Formula	System	Method	Remark	Shortest adsorbate-to-substrate O–Mo bond distance [Å]	O–H bond length in the adsorbate [Å]
H2O adsorbed on Mo(110) precovered with 10.7 F per nm²	1.12 nm² cell	rev-vdW-DF2	the layer has a lower arrangement that the search missed	2.23	0.99